Computed values

Within HSE06, an O vacancy near the interface of orthorhombic HfO2(100) on amorphous SiO2 (4.6 Å into the amorphous SiO2 from interface 2, at a site bonded to 2 Si) (remark: one site in one model; a metastable level; not converged with the cell's size; this method missed its lab check; includes rebonding) is found to have a vertical level above valence band of orthorhombic HfO2 (charge +1 to +2) of 0.48 eV, a relaxation energy after the vertical transition (charge +1 to +2) of 3.17 eV and a mass-weighted displacement ΔQ between the charge states (+2/+1) of 11.3 amu^½ Å.